Simulation summary

Within HSE06 hybrid DFT, a (101) slab of Y8InSe4 [I4/m] (7.5 Å thick film) is found to have a work function of 2.94 eV.
Within GAM, a (110) slab of Fr2KAlCl6 [Fm-3m] (7.5 Å thick film) is found to have an electron affinity of 2.14 eV.
Within HSE12, Ti5WRu4 [P4/mmm] is found to have a calculated band gap of 0.00 eV.
A neutral Rh monovacancy in TaRh2Ni [P4/mmm] (cell size N_atoms = 32) was studied in LDA (VWN), where its density of states within about 0.4 eV of the Fermi level equals 0.651 states/eV per atom.
Within GAM, a neutral Se interstitial in Sc6PtSe2 [P-62m] (27-atom cell) is found to have a density of states within about 0.4 eV of the Fermi level of 0.865 states/eV per atom.
Within optB86b-vdW, Ag3SnSe3 [R-3] is found to have a density of states within about 0.4 eV of the Fermi level of 0.332 states/eV per atom.
Within r2SCAN+rVV10, a (110) slab of HfZr4Ag [P4/mmm] (8.8 Å thick film) is found to have a work function of 3.94 eV.
A neutral Pu self-interstitial in PuO [R-3m] (Pu-rich limit, 28-atom supercell) was studied in GGA-PBEsol, where its formation energy equals 4.86 eV.
A neutral S vacancy (site 1 of 2) in Ge8S3Se5 [P1] (32-atom cell, from the pure elements) was studied in optB86b-vdW (remark: doubtful: it includes the strain energy of another functional's geometry), where its formation energy equals 2.41 eV.
Within HSE06 hybrid DFT, a (110) slab of ordered Ta1.5Nb0.5Mn [P4/mmm] (8.7 Å thick film) is found to have a work function of 4.69 eV.
Within GGA-PBEsol, V substituting for Si in Zn2SiO4 [I-42d] (1 in 4) is found to have a net spin moment of the cell of 0.926 μB and a largest spin moment on one atom of 0.701 μB.
Within r2SCAN+rVV10, an In atom occupying a Cr lattice site in C15 TiCr2 (1/16 substitution) is found to have a density of states within about 0.4 eV of the Fermi level of 0.803 states/eV per atom.
Within GGA-PBEsol, a neutral Pt vacancy in PtAuBi6 [C2/m] (32-atom cell, from the pure elements) (remark: doubtful) is found to have a formation energy of 0.88 eV.
Within r2SCAN+rVV10, a Cu atom occupying a Ge lattice site in orthorhombic GeSe (1/16 substitution) is found to have a calculated widest gap near the Fermi level of 1.009 eV and a calculated gap between filled and empty levels of 0.000 eV. When undoped GeSe (Pnma) is measured, the band gap is 1.08 eV (indirect).
Within HSE06 hybrid DFT, a (110) slab of Nb8Rh [I4/mmm] (20.5 Å thick film) is found to have a calculated band gap of 0.00 eV.
CdSn3At8 [Pm] was studied in r2SCAN+rVV10, where its mean distance from Cd to its 6 nearest neighbours equals 3.116 Å and its mean distance from Sn to its 6 nearest neighbours equals 3.254 Å.
ordered CdTe0.75Se0.25 [P-43m] was studied in BLYP, where its electron effective mass equals 0.03 m_e.
ScCo4Sn2Ge4 [I-42m] was studied in GGA-PBEsol, where its bulk modulus equals 139 GPa.
Within BEEF-vdW, W2V2S5Te3 [P3m1] is found to have a density of states within about 0.4 eV of the Fermi level of 0.372 states/eV per atom, a spin polarisation near the Fermi level of -20.59 % and a largest spin moment on one atom of 0.965 μB.
Within GGA-PBEsol, a neutral Ga monovacancy (site 4 of 4) in Ga2Al2N3As [Cm] (32-atom supercell, referenced to the pure elements) (remark: doubtful: it relaxed to a cell whose proportions differ from the given one's by over 8%) is found to have a formation energy of -0.04 eV.
Within PET-OMat-S (machine-learned potential), Pt5NiGeSi2 [I-4m2] is found to have an elastic constant C44 of 49.44 GPa, a Poisson's ratio (Hill average) of 0.366, a longitudinal speed of sound in a polycrystal of 4.252 km/s, a transverse speed of sound in a polycrystal of 1.955 km/s and an elastic Debye temperature of 261.7 K.
Within r2SCAN meta-GGA, a (10-10) slab of BaPd2Ga [P6_3/mmc] (7.6 Å thick film) is found to have a surface energy of 1.08 J/m2.
Within r2SCAN meta-GGA, a (100) slab of Mg2AuGaSe4 [I-42m] (11.9 Å thick film) is found to have an electron affinity of 4.62 eV.
Cu2SiSe3 [Imm2] was studied in PET-MAD-S 1.6 (machine-learned potential) (remark: without LO-TO splitting), where its highest zone-center phonon equals 430 cm-1.
A neutral P antisite on the In site in InGa2P3 [P2] (24-atom supercell, referenced to the pure elements) was studied in r2SCAN+D3(BJ), where its formation energy equals 2.66 eV.
An As atom occupying a Te lattice site (site 4 of 6) in Sc2BiSbTe6 [P1] (1/18 substitution) was studied in DFT-LDA (remark: doubtful: the moment doesn't fit the electron count, so bands are partly filled on this k-mesh), where its net spin moment of the cell equals 0.556 μB and its largest spin moment on one atom equals 0.111 μB.
A (11-20) slab of Fe6Co [R-3] (10.5 Å thick film) was studied in r2SCAN meta-GGA, where its work function equals 4.29 eV.
K4Ag3AuC8 [Fmmm] was studied in DFT-LDA (remark: doubtful: it includes the strain energy of another functional's geometry), where its energy of mixing from KAgC2 and KAuC2 in the P42/mmc structure equals -1.745 meV/atom.
Within GGA-PBEsol, a neutral K monovacancy in CsKAgSb [Ama2] (cell size N_atoms = 32) is found to have a mean outward shift of the defect site's first shell of neighbours of -0.005 Å and a largest shift of a host atom of 0.729 Å.
ZrInTe [I4/mmm] was studied in GGA-PBEsol, where its density of states within about 0.2 eV of the Fermi level equals 0.435 states/eV per atom, its shear modulus (Hill average) equals 51.95 GPa, its Young's modulus (Hill average) equals 130.9 GPa, its elastic constant C11 equals 144.0 GPa, its elastic constant C12 equals 83.48 GPa and its elastic constant C13 equals 51.51 GPa.
Within HSE06 hybrid DFT, a neutral Sn-on-Mn antisite (site 1 of 2) in MgMn2SnO6 [R3] (40-atom cell) (remark: doubtful) is found to have a calculated widest gap near the Fermi level of 1.199 eV.
Within r2SCAN meta-GGA, a (001) slab of CaGa2Sn [Pnma] (11.3 Å thick film) is found to have a mean distance to the nearest neighbour of 2.768 Å, a distance between the film's outermost nuclei of 10.40 Å and a shortest distance between two atoms of 2.498 Å.